Within HSE06 on r2SCAN geometries, an O atom (bonded to 1 In and 2 Zn; 3.80 Å from the defect) at interstitial H (charge -1; as a hydroxyl; nearest metals In at 2.7 Å, In at 2.8 Å, In at 2.9 Å, Ga at 2.9 Å and Ga at 2.9 Å) in amorphous indium gallium zinc oxide with an atomic ratio of In:Ga:Zn = 2:1:1 (remark: such values missed their lab check; a learned potential made the glass; metals trap two of the electrons, and in HSE06 such forms are almost never as stable as charge +1; includes a lasting rearrangement of the glass; the sign means little, as η is near 1) is found to have a C_Q (e²qQ/h) of ¹⁷O of -4.12 MHz.
H2F3⁻-mediated Si–N bond breaking in the Si(NHSiH3)3-NH2 cluster model of silicon nitride in water (associative pathway, 3 additional explicit waters, etchant concentration 1 mol/L) was studied in r2SCAN-D4/SMD//B3LYP-D4 (remark: this method missed its lab check; the change with temperature is unreliable; ωB97M-V's Si-N barriers are far below those from measured etch rates), where its decadic logarithm of the Eyring–Polanyi rate per bond in s⁻¹ at 80 °C with etchant at 1 mol dm⁻³ equals 8.9.
Within HSE06-D3(BJ)//r2SCAN+rVV10, the reaction Ga(CH3)3(g) → Ga(CH3)2* + CH3* (dissociative adsorption) at the two atoms of one dimer (bare As and bare As) on clean GaAs(001) β2(2×4) (upper dimer, 2.55 nm² supercell) (remark: not checked against measurements) is found to have an E_ads before reaction (negative = bound) of -0.76 eV and a reaction energy relative to the separated reactants of -1.46 eV.
Within DFT-r2SCAN, the arsenic-germanium pair (AsSi–GeSi) in alpha-quartz SiO2 (P3221) (q = +1) is found to have a Bader charge of one O atom 2.9 Å from the defect center (higher value of the 2 types at that distance) of -1.33 e, an average net Bader charge of 2 silicon atoms at a distance of 3.5 Å from the defect centre of 3.26 e, a Bader effective charge of an individual Si atom at a distance of 3.8 Å from the defect center of 3.25 e, a Bader effective charge of an individual Si atom at a distance of 3.9 Å from the defect center of 3.25 e, a Bader effective charge of an individual Si atom at a distance of 4.2 Å from the defect center of 3.25 e and a Bader effective charge of an individual Si atom at a distance of 4.4 Å from the defect center of 3.25 e.
Within a mean-field microkinetic model on rev-vdW-DF2 (worse than guessing on published processes), thermal ALD of PtSi on Si-terminated PtSi(011) (axes b < a < c) from Pt(MeCp)(CH3)3, then SiH2Cl2 (doses: 10 Pa for 2 s then 100 Pa for 10 s, with 5 s purges) (remark: this model missed its lab check; growth from the precursor alone may be false; the model has no sink for the precursor's carbon, so any that stays limits growth; some by-products' volatility is assumed; saturation is unsure, as dense layers rebuild the surface; no growth of PtSi, with solid C favoured; that may be false, as this functional puts deposition too far uphill) is found to have a net Pt GPC at 200 °C of 0.00 atoms/nm², a net Si GPC at 200 °C of 0.00 atoms/nm², a net Pt GPC at 300 °C of 0.00 atoms/nm², a net Si GPC at 300 °C of 0.00 atoms/nm², a net Pt GPC at 400 °C of 0.032 atoms/nm² and a net Si GPC at 400 °C of 0.032 atoms/nm².
Within r2SCAN+rVV10, the reaction NH3(g) + H* → NH2* + H2(g) (exchange with a surface group; the molecule's H atom bonds to the surface group's H atom, and the rest of the molecule stays on the surface) at a surface Al atom on otherwise unpassivated AlN(10-10) surface (lateral cell area of 1.23 nm²) (remark: not checked against measurements) is found to have an E_ads before reaction (negative = bound) of -2.10 eV, a ΔE_rxn from the separated reactants to the separated products of -0.81 eV, a reaction energy to the adsorbed product state, referenced to the separated reactants, before desorption of -1.10 eV and an energy of desorption of the gaseous product of 0.28 eV.
the ligand redistribution B(CH3)3(g) + Zn(C2H5)2(g) → B(CH2CH3)(CH3)2(g) + Zn(C2H5)(CH3)(g) was studied in r2SCAN-D4//ωB97X-D3(BJ) (remark: not checked against measurements), where its ΔHr(T = 298 K) equals -12.0 kJ/mol.
Within r2SCAN+rVV10, lanthanum and germanium co-doped monoclinic ZrO2 (P21/c) on 6.25% and 3.12% of cation sites respectively, with 1.56% of O sites vacant for charge compensation (fully relaxed, single Zr29La2GeO63 SQS) (remark: not checked against measurements) is found to have a shortest pseudocubic lattice parameter of 5.181 angstrom, an intermediate pseudo-cubic cell parameter of 5.251 angstrom and a long-axis lattice parameter of the pseudocubic cell of 5.320 angstrom.
the cyclo[CH(SiCl)CHCHCHCH](a) → Cp(a) + SiCl(a) step on a NbSi2(10-12) slab with Si termination was studied in harmonic transition-state theory on r2SCAN+rVV10//rev-vdW-DF2 (remark: the same calculation in rev-vdW-DF2 missed its lab check on barriers; the barrier may be too low, as DFT didn't follow the whole path), where its log10 kf(200 °C) in s⁻¹ equals 8.1, its log10 kf(300 °C) in s⁻¹ equals 9.2, its log10 kf(400 °C) in s⁻¹ equals 9.9 and its log₁₀(k_−1/s⁻¹), reverse step, per site with θ = 1 for each reacting adsorbate, T = 300 °C equals 4.2.
the gas-phase dissociative electron attachment e⁻ + Sn(CF3) → Sn + CF3⁻ was studied in r2SCAN-D4//ωB97X-D3(BJ) (remark: not checked against measurements; an atom's spin-orbit lowering may be too small), where its thermodynamic threshold energy at 0 K equals 0.66 eV.
Within optB88-vdW//r2SCAN+rVV10, the reaction [C4H9O3P]H* + MoO2Cl2 → [C4H9O3P]MoO2Cl* + HCl at a full inhibitor layer of butylphosphonic acid (bound by BuPO3H2 + H* → PC4H10O3* + H2; 5.1 per nm²) on Si(100)-(2×1), with one H on each dimer atom (1.18 nm² cell) (remark: not checked against measurements; from a constrained structure, not a true saddle; the products lie above the transition state) is found to have a ΔETS (vs. separated reactants) of 0.90 eV.
Within DFT-r2SCAN, an O atom (bonded to 2 In and 2 Zn; 3.39 Å from the defect) at interstitial H (charge -1; as H on metal; nearest metals Zn at 1.7 Å, In at 2.1 Å, Ga at 2.2 Å, In at 3.2 Å and In at 3.7 Å) in amorphous In-Ga-Zn oxide (In:Ga:Zn = 4:1:1) (remark: such values missed their lab check; a learned potential made the glass; usually not the lowest form at this charge; includes a lasting rearrangement of the glass) is found to have a C_Q (e²qQ/h) of ¹⁷O of -1.24 MHz and a η (EFG) of 0.30.
Within PBEsol with a finer k-mesh on r2SCAN+rVV10 geometries, (111)-oriented polar orthorhombic Hf0.5Zr0.5O2 (space group Pca2_1) between short-circuited (0001)-oriented ruthenium electrodes (6 cation planes thick, ordered alloy, hcp Ru strained to fit the film, abrupt single-domain model, polarization counted from cubic fluorite, with 1 O added for each outermost cation at its top interface, polarized toward the top interface) (remark: the same calculation in HSE06 missed its lab check) is found to have an electron Schottky barrier height with polarization pointing away from the interface of 1.61 eV, an n-type SBH (polarization into the interface) of 2.27 eV, a Φp (P pointing away from the interface) of 2.42 eV and a hole barrier height for polarization directed toward the interface of 1.76 eV.
atomic Cl adsorbed on W(110), with half a layer of O in threefold hollows (2×1) (coverage 0.88 per nm²) was studied in r2SCAN+rVV10, where its deformation energy of the surface equals 0.15 eV, its ΔE_int of the deformed adsorbate and slab equals -4.11 eV, its dispersion component of the adsorption energy from the nonlocal correlation functional equals -0.22 eV, its ΔE_ZPE on adsorption equals 0.03 eV and its highest adsorbate harmonic frequency equals 280 cm⁻¹.
Within r2SCAN + T-matrix and Boltzmann transport, sulfur on the nitrogen site (SN) in beta-Si3N4 (+1 charged defects on the threefold-axis N site (2c), 1×10^20 per cm³, phonon scattering by free carriers not included) (remark: this method missed its lab check on dopants that give free carriers; the defect's scattering is probably a little low; this method makes the pure crystal's conductivity far too high) is found to have a κ_lat perpendicular to c at 300 K of 92.6 W m⁻¹ K⁻¹ and a lattice thermal conductivity along the c axis at 300 K of 187 W m⁻¹ K⁻¹.
Within ωB97X-D3(BJ), gaseous Ru(CO)(PF3)⁺ (doublet, cation of: carbonyl(trifluorophosphine)ruthenium) is found to have an interatomic distance d(Ru-C) of 1.856 angstrom, an interatomic distance d(Ru-P) of 2.160 angstrom and a C–Ru–P valence angle of 87 degrees.
the aqueous cleavage of the Ti-O bond of Ti(OH)2F-OTi(OH)3 (a cluster model of TiO2) by H3PO4 (3 further explicit waters, etchant at 1 mol/L, a path on which the metal first binds the new group) was studied in ωB97M-V/SMD//B3LYP-D4 (remark: this method missed its lab check; rough, as its top isn't a saddle; the metal has fewer neighbors than in many solids, so may react far more easily than its film; the metal may hold too few waters; ωB97M-V's barriers on metals are below measured ones; forms with a further bridge, which can be much lower, were left out), where its gas-phase electronic term ΔE‡_gas of the Gibbs energy of activation at 25 °C equals 46.7 kJ/mol, its solvation part of ΔG_act (continuum model, T = 25 °C) equals 23.8 kJ/mol, its ZPE part of the Gibbs barrier (25 °C) equals -12.5 kJ/mol, its finite-temperature enthalpy correction to the Gibbs free energy barrier (without ZPVE) at 25 °C equals -0.4 kJ/mol and its entropic contribution (−TΔS‡) to the Gibbs free energy of activation at 25 °C equals -0.6 kJ/mol.
diffusion of the pair of substitutional Cu and a vacancy on Ti sites along the Σ5 (310)[001] symmetric tilt grain boundary in rock-salt TiN was studied in RPBE (remark: not checked against measurements), where its defect formation energy at the boundary minus that of the same defect in bulk TiN equals -1.55 eV.
Within r2SCAN+rVV10, GaN (wurtzite), Gd content 33.3% of cation sites ((0001) film, εxx = εyy = -1%, single SQS cell (Ga32Gd16N48)) is found to have an effective coordination number of Ga of 3.9, an average bond length of Ga of 1.968 angstrom, an effective coordination number of Gd of 4.0, an average bond length of Gd of 2.255 angstrom, an effective coordination number of N of 3.5 and an average bond length of N of 2.015 angstrom.
Within DFT-r2SCAN, IrSi (Pnma) is found to have an E_form of -0.7 eV atom⁻¹. In experiments on it, the formation enthalpy is -134 kJ/mol (298 K).
The reaction [C6H17N2Si]* + CoCp2 → C5H5* + [C6H17N2Si]Co(C5H5)* (CoCp2 = bis(cyclopentadienyl)cobalt) at a full inhibitor layer of bis(dimethylamino)dimethylsilane (bound by SiMe2(NMe2)2 → SiC6H17N2* + ½ H2; 0.7 per nm²) on clean Co(0001) (slab cell with a surface area of 1.47 nm²) was studied in rev-vdW-DF2//r2SCAN+rVV10 (remark: not checked against measurements), where its ΔETS (vs. separated reactants) equals 0.30 eV, its Ea from the adsorbed state equals 1.35 eV and its reaction energy before product desorption, relative to the separated reactants equals -0.67 eV.
Within transition-state theory on optB88-vdW//r2SCAN+rVV10, the reaction Ge-H* + SiH2Cl2 → Ge-Cl* + SiH3Cl on Si0.5Ge0.5(100)-(2×1), with one H on each dimer atom (1.22 nm² cell, gas at 10 Pa) (remark: r2SCAN+rVV10 missed its lab check on sticking probabilities; one random arrangement of the alloy) is found to have a log10 of the net rate per site in s⁻¹ at 150 °C, ignoring competing reactions of -9.5, a log10 of the net rate per site in s⁻¹ at 250 °C, ignoring competing reactions of -7.6, a log10 of the net rate per site in s⁻¹ at 350 °C, ignoring competing reactions of -6.2 and a log10 of the net rate per site in s⁻¹ at 450 °C, ignoring competing reactions of -5.2.
Within RPBE//rev-vdW-DF2, the reaction Ti(N(CH3)2)2Cl* → Ti(N(CH3)2)Cl* + N(CH3)2* on Al-terminated Al3Ti(110) is found to have an activation energy from the adsorbed reactant of 0.74 eV.
hydroxyl-terminated cubic bixbyite In2O3(111) carrying 3.4 bridging OH groups per nm², after 1.1 OH groups per nm² were each replaced by one Cl (A = 1.78 nm² per surface cell) was studied in rev-vdW-DF2//r2SCAN+rVV10, where its E_vac(modified) − E_vac(unmodified), each relative to the potential deep in the slab equals 0.68 eV.